DFT results

Calculations on the (001) surface plane of monoclinic Y4CoPd intermetallic [C2/c, #15] (slab thickness = 7.6 Å) with SevenNet-l3i5 (machine-learned potential) yield a γ_surf of 0.67 J/m2.
Calculations on the (010) surface of ZrMo3C2N2 [C2/m] (4.4 Å film) with GGA-PBEsol yield an E_vac − EF of 3.90 eV.
With HSE, we obtain for a neutral Pt vacancy in LaPtGe2 [P21/m] (32-atom cell) a density of states within about 0.4 eV of the Fermi energy of 0.333 states/eV per atom.
Calculations on a neutral Y vacancy (next to 1 Ga, 7 In and 6 Y) in Y6In5Ga [C2/m] (36-atom cell, from the pure elements) with HSE (remark: doubtful: it includes the strain energy of another functional's geometry) yield a formation energy E_f of 1.35 eV.
With HSE, we obtain for Y incorporated on the Zn sublattice in rock-salt ZnO (12.5% Y substitution) a calculated largest Eg near the Fermi energy of 2.029 eV and a calculated E_LUMO − E_HOMO of 0.000 eV. In the lab, undoped ZnO (wurtzite, P63mc) shows a band gap of 3.4 eV (300 K).
With GGA-PBEsol, we obtain for Sn3PbSSe2Te [I4/mmm] (remark: doubtful: the cell and its end members may not have kept one structure) a mixing enthalpy with respect to P4/mmm Sn4SSe2Te and P4/mmm Pb4SSe2Te of 1.603 meV atom⁻¹.
Calculations on Ti incorporated on the Al sublattice (site 3 of 4) in orthorhombic Al4PAs3 [Pmn21, #31] (on 1 of 16 sublattice sites) with HSE yield a net spin magnetisation per cell of 1 Bohr magnetons and a max. atomic spin moment ms of 0.869 Bohr magnetons.
With r²SCAN, we obtain for TaRhCu4 [F-43m] an average volume per atom of 12.6 Å3/atom.